Computed values

crystal	case	theory	remark	result
rutile TiO<sub>2</sub> codoped with 1 Zn_Ti and 2 F_O per 8 f.u.	lowest arrangement found, stress-free, space group C2/m, the ideal rutile cell's axes a ≤ b, single domain at 0 K and fixed strain	r²SCAN+rVV10 with PBEsol's Born charges and ε∞	this method missed its lab check; undoped rutile TiO2 comes out much too soft	mean static permittivity 108; static permittivity along a 112; static permittivity along b 112; static permittivity along c 98.4
polar Pca2₁ phase of ZrO<sub>2</sub> with 12.5 cat.% La and F on 6.25% of anion sites	fully relaxed, single Zr<sub>28</sub>La<sub>4</sub>O<sub>60</sub>F<sub>4</sub> SQS	r²SCAN+rVV10	-	mean static permittivity (at fixed strain) 25.4; static permittivity along the long axis a (at fixed strain) 21.9; static permittivity along b (at fixed strain) 26.3; static permittivity along the polar axis c (at fixed strain) 28.0
perovskite (SrTiO<sub>3</sub>)_8 cell with La occupying 1 and Li occupying 1 of the Sr positions	lowest arrangement found, stress-free, space group Amm2, pseudocubic axes a ≤ b ≤ c, single domain at 0 K and fixed strain	PBEsol	the same calculation in r2SCAN+rVV10 missed its lab check; the cell is polar, so this may be a frozen ferroelectric's response; omits the quantum motion that keeps real SrTiO3 non-polar	mean static permittivity 101; static permittivity along a 170; static permittivity along b 66.6; static permittivity along c 66.6
polar o-Hf<sub>0.5</sub>Zr<sub>0.5</sub>O<sub>2</sub> co-doped on the cation sublattice with Y (6.25%) and Ta (6.25%)	(001) film, 0% epitaxial strain, one Hf<sub>14</sub>Zr<sub>14</sub>Y<sub>2</sub>Ta<sub>2</sub>O<sub>64</sub> SQS supercell	r²SCAN+rVV10	not checked against measurements	mean static permittivity (at fixed strain) 23.5; static permittivity normal to the film (at fixed strain) 24.3; mean optical permittivity 4.90; static permittivity along the long axis a (at fixed strain) 20.5; static permittivity along b (at fixed strain) 25.6; static permittivity along the polar axis c (at fixed strain) 24.3
polar o-Hf<sub>0.5</sub>Zr<sub>0.5</sub>O<sub>2</sub> with 6.25% of the cations replaced by Gd and 1.56% of the O sites left vacant as compensation	fully relaxed, single Hf<sub>15</sub>Zr<sub>15</sub>Gd<sub>2</sub>O<sub>63</sub> SQS	HSE06	-	mean static permittivity (at fixed strain) 23.0; static permittivity along the long axis a (at fixed strain) 19.8; static permittivity along b (at fixed strain) 24.2; static permittivity along the polar axis c (at fixed strain) 24.9
anatase TiO<sub>2</sub> co-doped with 1 Pb on Ti and 2 F on O sites per 8 formula units	stress-free P-42m cell, most stable atomic arrangement found, axes from the ideal anatase lattice (a ≤ b), evaluated for a single domain at 0 K with strain clamped	r²SCAN+rVV10 with PBEsol's Born charges and ε∞	this method missed its lab check	mean static permittivity 40.8; static permittivity along a 48.4; static permittivity along b 48.4; static permittivity along c 25.8
perovskite-type SrTiO<sub>3</sub> in which calcium replaces 3 of the strontium atoms in 8 formula units	one quasi-random cell, stress-free, space group Pm, pseudocubic axes a ≤ b ≤ c, single domain at 0 K and fixed strain	PBEsol	the same calculation in r2SCAN+rVV10 missed its lab check; the perovskite cell's tilts and polarity may come from its cation order; a very soft mode makes the permittivity uncertain along one axis; the cell is polar, so this may be a frozen ferroelectric's response; omits the quantum motion that keeps real SrTiO3 non-polar	mean static permittivity 325; static permittivity along a 700; static permittivity along b 183; static permittivity along c 94.6
Ga-doped tetragonal (P42/nmc) Hf<sub>0.5</sub>Zr<sub>0.5</sub>O<sub>2</sub> with Ga on 6.25% of cation sites and compensating vacancies on 1.56% of O sites	polar-phase (001) in-plane lattice, ε<sub>∥</sub> = +1%, this phase in its lowest-energy epitaxial orientation, single quasirandom Hf<sub>15</sub>Zr<sub>15</sub>Ga<sub>2</sub>O<sub>63</sub> supercell	LDA	the same calculation in r2SCAN+rVV10 missed its lab check; the tetragonal cell is distorted, and is tetragonal only on average	mean static permittivity (at fixed strain) 39.1; static permittivity normal to the film (at fixed strain, with its fourfold axis in the film's plane) 38.6; lowest principal static permittivity (at fixed strain) 19.7; middle principal static permittivity (at fixed strain) 38.3; highest principal static permittivity (at fixed strain) 59.4